At the PET-MAD-S 1.6 (machine-learned potential) level, a germanium-on-indium substitution (Ge_In) (site 3 of 3) in HgInPt (P3m1) (substituted fraction x = 1/12) shows a substitutional energy of 0.5 eV. At the DFT-r2SCAN level, CoGeNiSi(010) surface (Pmc2₁) (t_film = 11.8 Å) shows a density of electronic states g(E) within roughly 0.2 eV on either side of the Fermi level of 0.352 states/eV per atom.